cubic aluminum antimonide / HSE06 / energy of the cheapest swap of two unlike atoms 2.60 eV